First-principles data

Hf2SiN4 in Fd-3m, cubic
functional: r2SCAN
ΔHf: -1.43 eV/atom

RuNaO3 in P-31c, trigonal
functional: r2SCAN
modulus of rigidity (G): 34 GPa
elastic modulus (E): 91 GPa

(001) Ag2Y5Sb surface in I4/mcm, tetragonal
functional: r2SCAN+rVV10
surface energy: 1.10 J/m²

zinc-blende GaSb in F-43m, (110) surface
functional: r2SCAN+rVV10
electron affinity (semilocal DFT): 3.87 eV
ionization potential (semilocal DFT): 4.60 eV
observed: electron affinity = 4.06 eV (single crystal, (110) face, photoelectric threshold minus gap), ionisation energy = 4.76 eV (single crystal, (110) face, photoelectric threshold)